Computed values

| Crystal | System | Theory | Remark | C 1s BE (vs. E_vac of the adsorbate-free surface, one-point calibration to experiment) [eV] |
|---|---|---|---|---|
| amorphous HfO2 with 6.7 OH per nm² | C atom (in C4H10AlO; bonded to 3 H and Al) of the adsorbed product of the step O-H* + AlMe2(OiPr) → O-AlMe(OiPr)* + CH4, coverage 0.84 per nm² | r2SCAN ΔSCF on r2SCAN+rVV10 geometries | its lab check passed, but had no case like this; one small patch, and a learned potential made the glass; the product may have lower forms | 288.17 |
| beta-Si₃N₄ (0001) (clean surface) | C atom (bonded to 3 H and N; C-N 1.50 Å) of intact adsorbed Ta(NMe2)5, 0.67 nm⁻² coverage | r2SCAN ΔSCF on r2SCAN+rVV10 geometries | its lab check passed, but had no case like this; the surface is metastable, as it has a lower form; at best metastable, as a reacted form is lower | 290.39 |
| am-Al₂O₃ with a surface OH concentration of 7.2 per nm² | C atom (in C16H41HfN4; bonded to 2 H, N and C; C-N 1.46 Å, C-C 1.53 Å; one of 7 alike) of reacted Hf(NEt2)4 (turned into C16H41HfN4 (with H from the slab, on O)), 0.45 nm⁻² coverage | PBEsol ΔSCF on r2SCAN+rVV10 geometries | its lab check passed, but had no case like this; one small patch, and a learned potential made the glass; the surface is metastable, as it has a lower form; other products may be lower | 290.34 |